{"compound": "ordered Cd₀.₅Zn₀.₅S", "space_group": "#156", "system": "+4.5% biaxial strain in the (0001) plane, other dimensions held", "method": "Stillinger-Weber (force field)", "energy relative to the unstrained cell [meV/atom]": 50.20, "mean in-plane stress, positive in tension [GPa]": 7.436}
{"compound": "Ta5N6", "space_group": "P63/mcm", "system": "+1% uniaxial strain along [11-20], other dimensions held", "method": "PET-OMAD-S (machine-learned potential)", "energy relative to the unstrained cell [meV/atom]": 1.642, "uniaxial stress, positive in tension [GPa]": 4.828}
{"compound": "Na₂BaMgPNO₈", "space_group": "#143", "system": "+3.6% uniaxial strain along [11-20], other dimensions held", "method": "PBE0@PBE", "calculated smallest direct gap [eV]": 7.043}
{"compound": "IrCoAl2", "space_group": "P4/mmm", "method": "DFT-PBEsol", "net magnetic moment [μB per atom]": 0.05}